Calculated properties

a-InGaZnO4 (cooling rate 3 K/ps), O atom (bonded to 1 In, 1 Ga and 2 Zn; to 1 In, 1 Ga and 1 Zn without the defect; 3.16 Å from the defect) at interstitial H (charge -1; as a hydroxyl; nearest metals Ga at 2.4 Å, Ga at 2.4 Å, Zn at 2.5 Å, In at 3.1 Å and In at 3.2 Å) | r²SCAN (remark: not checked against measurements; a learned potential made the glass; metals trap two of the electrons, and in HSE06 such forms are almost never as stable as charge +1; includes a lasting rearrangement of the glass; without the cell's charged background, about 0.2 eV higher per unit of positive charge; with the core hole its sign may differ) | initial-state O 1s binding energy relative to the average for oxygen in the defect-free film: 0.31 eV | initial-state O 1s core-level binding energy shift relative to the same atom in the defect-free structure: 0.04 eV